Within DFT-LDA, a (101̄0) surface slab of Fe-Al compound Fe₃Al (approximately 9 Å in thickness, {10-10}-oriented in the parent hexagonal frame, ruthenium in place of the outermost iron) is found to have a work function of 4.81 eV.

A (110)-oriented surface of Y-Ir-Ni compound Y₂IrNi (Amm2) (8.4-Å-thick slab) was studied in r2SCAN+rVV10, where its work function equals 3.57 eV.

A (100)-oriented surface of La-Ni-Ga compound La₂Ni₂Ga (P4/mbm) (3.6-Å-thick slab) was studied in DFT (PBEsol), where its work function equals 2.44 eV.

the (112̄0) HfTa₃C₂As₂ surface (P3m1) (5.0-Å-thick slab) was studied in DFT (PBEsol), where its work function equals 4.22 eV.

Within r2SCAN meta-GGA, the (100) surface of BaRh2GeP (I4mm) (4.0 Å film) is found to have a work function of 4.15 eV.

Within DFT (PBEsol), the (11-20) surface of Sc4Au2CuGa (R-3m) (4.7 Å film) is found to have a work function of 3.74 eV.

Within HSE06 hybrid DFT, a (110)-oriented surface of calcium scandium hafnium nitride (CaScHf₂N₄) (Imma) (11.4-Å-thick slab) is found to have a work function of 1.71 eV.

Within HSE12, a (112̄0)-oriented surface of Pt-Pd compound PtPd (P6̄m2) (6.8-Å-thick slab) is found to have a work function of 4.91 eV.

The (010) surface of Pd2P (Cmc21) (8.3 Å film) was studied in rev-vdW-DF2, where its work function equals 5.22 eV.

the (010) C54 RuAl₂ surface (10.0-Å-thick slab) was studied in r2SCAN meta-GGA, where its work function equals 4.84 eV.

A (100)-oriented surface of Ta-Rh-Zn compound TaRh₂Zn (I4/mmm) (6.1-Å-thick slab) was studied in r2SCAN meta-GGA, where its work function equals 4.58 eV.

A (110) surface slab of W-Ir compound WIr (≈8-Å-thick layer, film plane {100} in the underlying cubic frame) was studied in mBEEF, where its work function equals 4.99 eV.

Within DFT (PBEsol), the (101) surface of Ba3Cu2O6 (I4/mmm) (3.8 Å film) is found to have a work function of 4.20 eV.

A (101)-oriented surface of Au-Ag-In compound AuAgIn₄ (P4/mmm) (11.3-Å-thick slab) was studied in DFT-LDA, where its work function equals 4.25 eV.

A (101)-oriented surface of Ag-Al compound Ag₆Al (I4/mmm) (8.7-Å-thick slab) was studied in vdW-DF3-opt2, where its work function equals 4.50 eV.

Within HISS+SOC, the (101̄0) Sc₂GeS surface (R3̄m) (4.3-Å-thick slab) is found to have a work function of 3.45 eV.

Within AM05, a (010)-oriented surface of Nb-W-Mo compound NbW₂Mo (Immm) (4.5-Å-thick slab) is found to have a work function of 4.19 eV.

Within r2SCAN+rVV10, a (100)-oriented surface of tantalum ruthenium silicide (Ta₂RuSi₂) (C2/m) (8.6-Å-thick slab) is found to have a work function of 4.30 eV.

Within DFT (PBEsol), a (100)-oriented surface of barium iridium rhodium boride (BaIrRhB₂) (I4̄m2) (7.8-Å-thick slab) is found to have a work function of 3.81 eV.

Within DFT-LDA, a (010)-oriented surface of magnesium titanium nitride (MgTi₅N₆) (C2/m) (13.4-Å-thick slab) is found to have a work function of 3.73 eV.

A (001) surface slab of Ti-Mo-Al compound TiMoAl₄ (film thickness ca. 12 Å, Miller indices {001} in the underlying tetragonal lattice, Nb substitution at the outermost Ti positions) was studied in r2SCAN meta-GGA, where its work function equals 4.10 eV.

Within HSE06 hybrid DFT, a (010)-oriented surface of niobium vanadium molybdenum boride (NbVMo₂B₄) (Amm2) (7.9-Å-thick slab) is found to have a work function of 4.18 eV.

A (101̄0)-oriented surface of La-Ir compound LaIr (P6₃/mmc) (11.5-Å-thick slab) was studied in TM, where its work function equals 2.17 eV.

A (110) film of BeSnSb2 (about 11 Å thick (on the ordered crystal's own axes), with Bi for the outermost Sb) was studied in v2-sregTM, where its work function equals 4.27 eV.